Gd/Ta co-substituted Pca2₁ Hf0.5Zr0.5O2 (Gd on 6.25% of cation sites, Ta on 6.25% of cation sites), relaxed lattice parameters and positions (zero stress), one Hf14Zr14Gd2Ta2O64 SQS, no configurational averaging | r²SCAN (remark: not checked against measurements) | BH: 206 GPa | G_VRH: 107 GPa
conversion of HF + Sn(OH)3(OIn(OH)2(H2O)) to InF(OH)2(H2O) + Sn(OH)4 in water, 1 M undissociated species in pure water, implicit solvent only | ωB97M-V/C-PCM//B3LYP-D4 (remark: checked against only a few measurements) | Gibbs free energy change for the reaction at 25 °C: -36.3 kJ/mol
InAs (indium arsenide) (F-43m), non-dissociated 60° dislocation, Burgers vector 1/2⟨110⟩, line along ⟨110⟩, glide plane (111), core structure: glide set, with a 5/7 ring and a single period, dipole array with cores 21 Å apart | HSE06 on r2SCAN geometries (remark: not checked against measurements; the cell has little or no gap, so it may not be converged) | E/L (core + elastic), As/In core average: 0.747 eV/Å
IrH(CO)4* fragmentation step giving IrH(CO)3* + CO* on an Ir(111) slab | harmonic transition-state theory on optB88-vdW//rev-vdW-DF2 (remark: the same calculation in rev-vdW-DF2 missed its lab check on barriers; it probably has a faster way to split; no saddle, as the path falls straight to the products; a reactant or product has no intact minimum) | log10 kb (s⁻¹ per site, unit coverages) at 300 °C: 1.9
interstitial Hf near the interface of monoclinic HfO2(001) on amorphous SiO2, 1.1 Å into the amorphous SiO2 from interface 2, bonded to 5 O at charge +4, bonded to 6 O at charge -2 | HSE06 (remark: one site in one model; a metastable level; includes a wider rearrangement of the stack; the defect moves or rebonds away from this site; not converged with the cell's size; this method missed its lab check) | trap energy above the monoclinic HfO2 valence band, +4/+3 transition: 3.93 eV | energy of the monoclinic HfO2 CBM above the (+4/+3) defect transition level: 1.75 eV | thermodynamic transition level ε(+4/+3) relative to the valence band maximum of amorphous SiO2: 4.55 eV | separation between the amorphous SiO2 conduction-band edge and the +4/+3 trap level, EC − Et: 2.93 eV
SiH3N(C(CH3)(NCH3))(CH3)(ad) on the copper (111) crystal face | rev-vdW-DF2 (remark: some starts fell apart, so it may be short-lived) | vibrational zero-point energy change accompanying adsorption: -0.02 eV | Bader charge on the adsorbate (net): -0.11 e | work function change upon adsorption at one adsorbate per 0.9 nm²: -1.64 eV | maximum harmonic vibrational wavenumber of the adsorbate: 3087 1/cm
amorphous Ga2O3 (a-Ga2O3), Ga atom (bonded to 4 O; 3.32 Å from the defect) at interstitial H (charge -1; as H on metal; nearest metals Ga at 1.5 Å, Ga at 3.0 Å, Ga at 3.1 Å, Ga at 3.1 Å and Ga at 3.2 Å) | r²SCAN (remark: such values missed their lab check; a learned potential made the glass; usually not the lowest form at this charge) | C_Q (e²qQ/h) of ⁷¹Ga: -13.9 MHz | quadrupolar asymmetry: 0.59
a-TiO2 with a surface OH coverage of 4.1 per nm², reaction [C4H10O3P]H* + Hf(NMe2)4 → [C4H10O3P]Hf(NMe2)3* + HNMe2 (Hf(NMe2)4 = tetrakis(dimethylamido)hafnium) at a full inhibitor layer of butylphosphonic acid (bound by BuPO3H2 + OH* → PC4H10O3* + H2O; 3.4 per nm²), 1.46 nm² of surface per supercell | r2SCAN+rVV10 (remark: not checked against measurements; one patch of a glass that a learned potential made; the separated products may be too high) | reaction energy to the fully separated products, referenced to the separated reactants: -1.58 eV
monoclinic hafnium oxide (P21/c), As interstitial, under the most favourable growth conditions for the dopant, Δμ_As = 0 eV relative to the elemental phase | r2SCAN with HSE06 band edges (remark: a lower state may be missing; an unsure finite-size correction; not checked against measurements) | energy of formation for net charge +5 with the electron chemical potential at the VBM: -5.47 eV | energy of formation for net charge +4 with the electron chemical potential at the VBM: -3.83 eV | energy of formation for net charge +3 with the electron chemical potential at the VBM: -3.46 eV | midgap formation energy: 5.07 eV
gas-phase reaction ZnCl2 + N2H4 → Zn(NH2NH)Cl + HCl | r2SCAN-D4//ωB97X-D3(BJ) | heat of reaction ΔH at 298 K: 108.6 kJ/mol
surface reaction TaNCl4(ads) → TaCl4(ads) + N(ads) on ε-TaN(10-11) with N termination | RPBE//rev-vdW-DF2 (remark: the barrier may be far too high, as the path may not begin at the reactant's lowest pose; only an estimate, as no saddle converged) | intrinsic activation energy of the surface step, from the adsorbed reactant: 0.91 eV
a single Ru adatom on two layers of pseudomorphic Pd on W(110) | r2SCAN+rVV10 (remark: not checked against measurements; the adatom is metastable, as it's lower once it enters or rearranges the surface; the added element's arrangement is assumed) | lowest hopping diffusion barrier: 0.814 eV
clean Si(001)-2×1 with one As atom just underneath the site, reaction SiH3CH3(g) → SiH2CH3* + H* (dissociative adsorption) at the two atoms of one dimer (bare Si and bare Si), slab model with a 2.36 nm² lateral cell | r2SCAN+rVV10 (remark: this method missed its lab check on barriers; its electronic state is in doubt) | Ea from the adsorbed state: 0.38 eV | Ea,overall (largest energy increase from any state to a later one): 0.38 eV
Al(CH3)2Cl(ads) on Rh(211) | detailed balance with unit sticking on optB88-vdW//rev-vdW-DF2 (remark: the same calculation in rev-vdW-DF2 missed its lab check on binding energies; some starts fell apart, so it may be short-lived) | log10 k_des (s⁻¹) at 200 °C: -8.4 | log10 k_des (s⁻¹) at 300 °C: -4.0 | log10 k_des (s⁻¹) at 400 °C: -0.9
clean (0001) facet of Co, reaction [C5H14NSi]* + Hf(NMe2)4 → NMe2* + [C5H14NSi]Hf(NMe2)3* (Hf(NMe2)4 = tetrakis(dimethylamido)hafnium) at a full inhibitor layer of (dimethylamino)trimethylsilane (bound by SiMe3(NMe2) → SiC5H14N* + ½ H2; 2.0 per nm²), less one molecule per cell,, 1.47 nm² of surface per supercell | optB88-vdW//r2SCAN+rVV10 (remark: not checked against measurements; a structure isn't fully relaxed; from a constrained structure, not a true saddle) | transition-state level, with the zero of energy at the separated reactants: 0.63 eV | activation barrier relative to the adsorbed state: 2.00 eV
wurtzite aluminum nitride (P63mc), N antisite on the Al site, charge -2, spin 1, about Cs symmetry, nucleus: Al with 4 N at 1.88 to 1.90 Å, 5.41 Å from the atom with the most spin, mean of 2 alike | DD-PBE0 on HSE06 geometries | Voronoi spin population of the atom: 0.002 electrons